DFT results

Sr2AgBi [Fm-3m, cubic], (110)-oriented surface, t_film = 14.0 Å by optB86b-vdW => electron work function 3.16 eV
MgPdGa, (10-10)-oriented film, roughly 8 angstroms thick, using the ordered phase's crystallographic axes, outermost gallium atoms replaced by yttrium by r2SCAN => average DOS within approximately ±0.2 eV of the Fermi level 0.488 states/eV per atom
MnGa2O4 [C2/m, monoclinic], (010)-oriented surface, t_film = 7.5 Å by HSE06 (remark: not the ground state) => total magnetic moment per atom 0.71 μB/atom
BaSiP2O8 [C2/m], Sn substituting for P, 1 in 8 by vdW-DF2 => cell spin magnetic moment 1 Bohr magnetons, maximum site-projected spin moment 0.603 Bohr magnetons